First-principles data

compound; symmetry; theory; result
MnNi4In; F-43m; r2SCAN; "Drude plasma energy ħΩ_p 5.53 eV; Fermi velocity v_F (rms) 5.08 ×10⁵ m/s; product of resistivity and mean free path 9.32 ×10⁻¹⁶ Ω m²; spin polarization of the current 55 %"
C9H18N2O3S; P21; r2SCAN+rVV10; "energy above the ground-state hull 142 meV atom⁻¹; E_coh per atom 4.33 eV/atom; calculated density 1.49 g/cm^3"